Computed values

Formula  Space group  Case  Method  Remark  Result
amorphous InGaZnO4 (cooled at 3 K/ps)  -  O atom (bonded to 2 In, 1 Ga and 1 Zn; 3.77 Å from the defect) at an O vacancy holding two H (charge 0; as two H on metals; the missing O was bonded to 1 In, 1 Ga and 2 Zn; nearest metals Ga at 1.9 Å, Zn at 2.2 Å, In at 2.4 Å, Zn at 2.5 Å and Ga at 3.5 Å)  r2SCAN  not checked against measurements; a learned potential made the glass; with the core hole its sign may differ  initial-state chemical shift of the O 1s binding energy from its mean in the defect-free film 0.66 eV; initial-state chemical shift of the O 1s XPS binding energy from the same atom's defect-free value -0.03 eV
2×1-reconstructed Ge(100) with each dimer atom terminated by one H  -  reaction Ge-H* + SiCl4 → Ge-SiCl3* + HCl (ligand exchange on a hydrogen-ended surface), surface supercell of 1.28 nm²  rev-vdW-DF2//r2SCAN+rVV10  not checked against measurements  precursor-state adsorption energy before reaction (negative = bound) -0.29 eV; ΔE$_{rxn}$ from the separated reactants to the separated products 0.20 eV; reaction energy from separated reactants to adsorbed products, before desorption 0.06 eV; desorption energy of the gaseous product 0.14 eV
diamond cubic Si  -  point defect N$_\text{i}$, total magnetic moment 1 μB for q = 0 and 0 μB for q = -1, metastable configuration at q = 0  r2SCAN  such values missed their lab check  Franck–Condon shift d$_{FC}$ in charge state 0, from the geometry of charge state -1 0.09 eV; S$_{HR}$ in charge state 0, from the geometry of charge state -1 4.4; ħΩ (charge 0, 0/-1 configuration coordinate) 21 meV; Franck–Condon shift d$_{FC}$ in charge state -1, from the geometry of charge state 0 0.11 eV; S$_{HR}$ in charge state -1, from the geometry of charge state 0 6.0; ħΩ (charge -1, 0/-1 configuration coordinate) 18 meV
Si–O bond cleavage in Si(NH$_2$)(OH)$_2$-OSiH$_3$ (silicon oxynitride cluster model) via acid hydrolysis with H$_3$O⁺ in water  -  extra explicit waters: 3, etchant: 1 M, mechanism: associative  PBE0-D3(BJ)/SMD//B3LYP-D4  this method missed its lab check  Gibbs free energy change at 25 °C on going from the separated reactants to transition state 4 (breaking of the Si-O bond) 24.7 kJ/mol; Gibbs free energy change from the separated reactants to the product complex at 25 °C 3.6 kJ/mol
Ca-Hf co-doped wurtzite GaN with 16.7% Ca and 16.7% Hf on the cation sites  -  (0001) film, +2% epitaxial strain, one Ga$_{32}$Ca$_8$Hf$_8$N$_{48}$ SQS supercell, single-domain state  LDA  the same calculation in r2SCAN+rVV10 missed its lab check  piezoelectric charge constant d$_{33}$,f of a clamped film, perpendicular to the film plane 11.06 pm/V
*SiBrCH$_3$ → *CH$_3$ + *SiBr on the Si-terminated (10$\bar{1}$2) facet of NbSi$_2$  -  -  r2SCAN+rVV10//rev-vdW-DF2  the same calculation in rev-vdW-DF2 missed its lab check  activation energy from the adsorbed reactant 1.16 eV
step in which adsorbed CH$_3$C(CH)CHC(CH$_2$)CH$_3$ and adsorbed O react to give adsorbed CH$_3$C(CH)CHC(CH)CH$_3$ and adsorbed OH on Ru(10$\bar{1}$5)  -  -  RPBE//rev-vdW-DF2  not checked against measurements  ΔE$_{rxn}$ (species adsorbed separately) -0.07 eV
polar orthorhombic (Pca21) HfO2 with La on 6.25% of the cation sites, Y on 6.25% of the cation sites and compensating vacancies on 3.12% of the O sites  -  stress-free, one quasi-random Hf28La2Y2O62 cell  r2SCAN+rVV10  -  average Born effective charge of La 4.28 e; average Born effective charge of Hf 5.14 e; average Born effective charge of Y 3.96 e; average Born effective charge of O -2.59 e
pristine Cu(111)  -  reaction [C4H10N]* + HfCl4 → Cl* + [C4H10N]HfCl3 at a full inhibitor layer of butylamine (bound by BuNH2 → C4H10N* + ½ H2; 6.1 per nm²), 1.48 nm² slab cell, gas phase at 10 Pa  transition-state theory on r2SCAN+rVV10  not checked against measurements; from a constrained structure, not a true saddle; the final products' energy is unknown; with estimated vibrations  log₁₀ of the net reaction rate per surface site (s⁻¹) at 150 °C, side reactions ignored -25.0; log₁₀ of the net reaction rate per surface site (s⁻¹) at 250 °C, side reactions ignored -20.2; log₁₀ of the net reaction rate per surface site (s⁻¹) at 350 °C, side reactions ignored -16.9
Si$_2$H$_6$ on O-terminated TiN(111), with a full O layer occupying the next N layer's sites  -  coverage 1.08 × 10¹⁴ cm⁻², molecular state  vdW-DF2  not checked against measurements; an idealized termination; at best metastable, as a reacted form is lower in r2SCAN+rVV10  adsorbate binding energy E$_b$ (more negative = stronger binding) -0.31 eV
polar orthorhombic (Pca21) Hf0.5Zr0.5O2 with N on 1.56% of the anion sites and F on 1.56% of the anion sites  -  fully relaxed, single Hf$_{16}$Zr$_{16}$O$_{62}$NF SQS  HSE06  not checked against measurements  cell length a 5.257 angstrom; unit-cell parameter b 5.050 angstrom; c-axis lattice parameter 5.080 angstrom
a-SiO$_2$ with a surface OH coverage of 4.1 per nm²  -  reaction O-H* + Ru(dmpd)2 → O-Ru(dmpd)* + Hdmpd (Ru(dmpd)2 = bis(2,4-dimethylpentadienyl)ruthenium) at a full inhibitor layer of bis(dimethylamino)dimethylsilane (bound by SiMe2(NMe2)2 + H* → SiC4H12N* + C2H7N; 2.1 per nm²), supercell area of 1.45 nm²  r2SCAN+rVV10  not checked against measurements; one patch of a glass that a learned potential made; the slab has a lower form  reaction energy from the separated reactants to the adsorbed products 0.58 eV
Ir grown by thermal ALD on Ir(111) from alternating pulses of (EtCp)Ir(CO)2 and CH$_3$CH$_2$OH  -  doses: 10 Pa for 2 s then 100 Pa for 10 s, with 5 s purges  a mean-field microkinetic model on rev-vdW-DF2 (worse than guessing on published processes)  this model missed its lab check; the precursor already loosens a ligand as it lands; the model has no sink for the precursor's carbon, so any that stays limits growth; no growth of Ir, with solid C favoured; that may be false, as this functional puts deposition too far uphill; a gap in growth may be false, as a full layer can jam in the model  net Ir loading per cycle at T = 400 °C 0.025 atoms/nm²
Ni-Al compound NiAl  Pm$\bar{3}$m  substrate-free layer, 3.06 nm thick, parallel to the (111) plane, 37 atomic planes, top and bottom surfaces terminated by aluminum  PBEsol on rescaled r2SCAN geometries  this method missed its lab check on elements' work functions  WF 4.35 eV
the gas-phase reaction SeH2 + NH3 → SeH(NH2) + H2  -  -  transition-state theory on r2SCAN-D4//PBE0-D3(BJ)  not checked against measurements; the barrier from the reactants' complex may be much higher  log10 k$_{eff}$ (s⁻¹) per molecule at 100 Pa co-reactant pressure and 200 °C -28.7; log10 k$_{eff}$ (s⁻¹) per molecule at 100 Pa co-reactant pressure and 300 °C -23.2; log10 k$_{eff}$ (s⁻¹) per molecule at 100 Pa co-reactant pressure and 400 °C -19.3
zincblende Si$_{0.5}$Ge$_{0.5}$  -  (C$_\text{Si}$ + H$_\text{i}$) complex, an ordered alloy, charge 0, spin 1/2, about C3v symmetry, nucleus: Ge with 1 H at 2.16 Å and 3 Si at 2.35 Å, with the most spin  HSE06  the isotropic part lacks core polarization  isotropic hyperfine coupling A$_{iso}$ of the ⁷³Ge nucleus -46.1 MHz; b(⁷³Ge) (hyperfine tensor with A∥ = a + 2b) -27.2 MHz